Computed values

With r²SCAN+rVV10, we obtain for a randomly mixed alloy of As2S0.75Se2.25 (space group P2_1/c, no. 14) a formation energy of -0.14 eV/atom.